formula	case	theory	remark	ionisation energy at the face closer to the dopants [eV]	ionization potential on the side away from the dopants [eV]	EEA at the dopant-side face [eV]	electron affinity of the far surface [eV]	calculated band-gap energy (counting any surface states) [eV]
freestanding (001)-oriented antipolar Pbca Hf₀.₅Zr₀.₅O₂ thin film with a thickness of 6 cation layers	indexed on a 10.0 × 5.2 × 5.1 Å cell, Hf and Zr in alternate planes, bare, doped with 1 Si for Hf per 53 Å² cell, dopants in the second cation layer	one-shot HSE06 on r²SCAN+rVV10 orbitals and geometries	not checked against measurements; the k-mesh can miss a band edge	8.55	7.55	3.70	2.71	4.8